Calculated properties

With transition-state theory on HSE06-D3(BJ)//r²SCAN+rVV10, we obtain for the etch step (*Si)(*SiH)2SiH + H2O(g) + H2O(g) → (*Si)(*SiH)SiH(OH) + *SiH2 + H2O(g) (H2O breaking the Si-Si chain bond, with a second H2O as the proton's relay) on Si(110) surface with each topmost Si atom bonded to one H atom (cell area 1.25 nm²) (remark: r2SCAN+rVV10 missed its lab check on barriers; a lower path may exist) a log10 of the rate constant in s⁻¹ for reaction from the adsorbed state at 25 °C of -21.9, a log10 of the rate constant in s⁻¹ for reaction from the adsorbed state at 250 °C of -8.8 and a log10 of the rate constant in s⁻¹ for reaction from the adsorbed state at 600 °C of -1.9.

With transition-state theory on RPBE//r²SCAN+rVV10, we obtain for the reaction H* + H* → H2(g) (recombinative desorption) at neighbouring atoms of two dimers in one row (Si-H and Si-H) on otherwise clean Si0.5Ge0.5(001)-2×1 (2.46 nm² cell) (remark: r2SCAN+rVV10 missed its lab check on barriers; one random arrangement of the alloy) a common logarithm of the reaction rate constant over the barrier (s⁻¹) at T = 400 °C of 0.4, a common logarithm of the reaction rate constant over the barrier (s⁻¹) at T = 600 °C of 3.4, a common logarithm of the reaction rate constant over the barrier (s⁻¹) at T = 800 °C of 5.2 and a common logarithm of the reaction rate constant over the barrier (s⁻¹) at T = 1000 °C of 6.5.